We ran RPBE on r2SCAN geometries on a substitutional Pt impurity at the N site in TaN [P-6m2] (rich limits from the elemental reference phases or the onset of spontaneous vacancy formation, neglecting secondary compound phases) (remark: not checked against measurements) and found that its solution energy of Pt under Ta-rich conditions, relative to bulk Pt is 7.17 eV and its solution energy of Pt under N-rich conditions, relative to bulk Pt is 9.06 eV.

When one Ar atom in amorphous phase of InGaZnO4 (at the minimum-energy site of one simulation cell, centre 1.24 Å from the closest atom of the guest-free glass, closest contact Ar···O = 2.67 Å) is calculated with r2SCAN on r2SCAN+rVV10 geometries (remark: not checked against measurements; a learned potential made the glass; bonds of the glass change), the gas insertion energy E_ins (w.r.t. the free gas, negative for binding) is 1.63 eV.

We ran r2SCAN on r2SCAN+rVV10 geometries on one NO molecule in amorphous Si36O75H6 cell representing SiO2 with one OH per six silicon atoms (at the minimum-energy site of one simulation cell, centre 3.09 Å from the closest atom of the guest-free glass, closest contact N···H = 2.79 Å) (remark: not checked against measurements; the glass is a bond-switching model; the search can miss sites where the gas takes an electron or reacts) and found that its gas insertion energy E_ins (w.r.t. the free gas, negative for binding) is -0.12 eV.

We ran RPBE on r2SCAN geometries on Os at an interstitial site in NbB2 [P6/mmm] (remark: not checked against measurements; it pushes an atom of B off its site) and found that its heat of solution of Os from bulk osmium is 7.20 eV.

We ran r2SCAN on an Sn atom dissolved interstitially in amorphous La2O3 (q = +4, midgap Fermi level, mean over the most stable site in each supercell) (remark: not checked against measurements; a learned potential made the glass; the glass settled further in some cells) and found that its insertion energy relative to bulk Sn is 0.41 eV and its solution energy relative to an isolated Sn atom is -2.72 eV.

We ran PBEsol on r2SCAN geometries on a single Sn impurity in porous organosilicate glass (SiCOH) with methyl groups numbering two-thirds of the Si atoms (q = +2, midgap Fermi level, mean over the most stable site in each supercell) (remark: not checked against measurements; the glass is a bond-switching model) and found that its insertion energy relative to bulk Sn is 3.77 eV and its solution energy relative to an isolated Sn atom is 0.20 eV.

When a substitutional Ga impurity at the Si site in TiSi2 [Cmcm] (most favorable crystallographically distinct site, rich conditions limited only by the pure elements or spontaneous vacancies, no other intermetallics or compounds included) is calculated with PBEsol on r2SCAN geometries (remark: not checked against measurements), the solution energy of Ga under Ti-rich conditions, relative to bulk Ga is -0.87 eV and the solution energy of Ga under Si-rich conditions, relative to bulk Ga is 0.14 eV.

When an extra Ir atom in amorphous SiBCN with 8% H (charge +1, Fermi level at mid-gap, mean over cells' lowest sites) is calculated with r2SCAN+rVV10 on r2SCAN geometries (remark: not checked against measurements; the glass is a bond-switching model; the guest binds to a flaw of the glass in some cells; an electronic state is unsure; the glass settled further in some cells), the insertion energy relative to bulk Ir is 0.43 eV and the solution energy relative to an isolated Ir atom is -7.15 eV.

When a substitutional Ga impurity at the N site in HfN [Fm-3m] (rich limits from the elemental reference phases or the onset of spontaneous vacancy formation, neglecting secondary compound phases) is calculated with RPBE on r2SCAN geometries (remark: not checked against measurements), the solution energy of Ga under Hf-rich conditions, relative to bulk Ga is 3.54 eV and the solution energy of Ga under N-rich conditions, relative to bulk Ga is 4.31 eV.

We ran PBEsol on r2SCAN geometries on a substitutional Ru impurity at the Al site in AuAl2 [Fm-3m] (rich limits from the elemental reference phases or the onset of spontaneous vacancy formation, neglecting secondary compound phases) (remark: not checked against measurements) and found that its solution energy of Ru under Au-rich conditions, relative to bulk Ru is 1.57 eV and its solution energy of Ru under Al-rich conditions, relative to bulk Ru is 2.25 eV.

When a substitutional Bi impurity at the vanadium site in V2N [P-31m] is calculated with r2SCAN (remark: not checked against measurements), the defect formation energy of dissolved Bi, chemical potentials fixed by bulk Bi and bulk V is 6.85 eV.

We ran r2SCAN on an Co atom dissolved interstitially in amorphous GeSe (q = +1, midgap Fermi level, mean over the most stable site in each supercell) (remark: not checked against measurements; a learned potential made the glass; charge or spin leaves the guest in some cells) and found that its insertion energy relative to bulk Co is 0.02 eV and its solution energy relative to an isolated Co atom is -4.61 eV.

We ran r2SCAN on a substitutional Cd impurity at the Si site in CoSi2 [Fm-3m] (rich limits from the elemental reference phases or the onset of spontaneous vacancy formation, neglecting secondary compound phases) (remark: not checked against measurements) and found that its solution energy of Cd under Co-rich conditions, relative to bulk Cd is 2.11 eV and its solution energy of Cd under Si-rich conditions, relative to bulk Cd is 2.72 eV.

When a substitutional Cr impurity at the Ti site in TiN [Fm-3m] (rich limits from the elemental reference phases or the onset of spontaneous vacancy formation, neglecting secondary compound phases) is calculated with RPBE on r2SCAN geometries (remark: not checked against measurements), the solution energy of Cr under Ti-rich conditions, relative to bulk Cr is 1.60 eV and the solution energy of Cr under N-rich conditions, relative to bulk Cr is -0.16 eV.

When B trapped at a vacancy of C in NbC [Fm-3m] (B adjacent to 6 Nb, counting the cost of creating the vacancy, α-rhombohedral boron as B source, pure C as sink for the removed atom) is calculated with r2SCAN (remark: not checked against measurements; the defect's cell may have distorted, which slightly raises its energy), the solution energy E_sol excluding zero-point energy is 0.18 eV.

We ran r2SCAN on an extra Ti atom in hydrogenated amorphous silicon carbonitride (SiCN:H) with 21% H (charge +1, Fermi level at mid-gap, mean over cells' lowest sites) (remark: not checked against measurements; the glass is a bond-switching model; the guest binds to a flaw of the glass in some cells) and found that its insertion energy relative to bulk Ti is -1.72 eV and its solution energy relative to an isolated Ti atom is -6.37 eV.